GeAsP in C2 by r2SCAN+rVV10 and r2SCAN -> second-order elastic constant C$_{46}$ -11.9 GPa
YScO2Te in P21/m by DFT (r2SCAN) -> O a-axis RMS displacement at 298 K 0.092 Å, root-mean-square displacement of oxygen atoms along b at 298 K 0.075 Å, u$_{rms}$,∥c(O, 298 K) 0.073 Å, Te a-axis RMS displacement at 298 K 0.087 Å, root-mean-square displacement of tellurium atoms along b at 298 K 0.099 Å, u$_{rms}$,∥c(Te, 298 K) 0.091 Å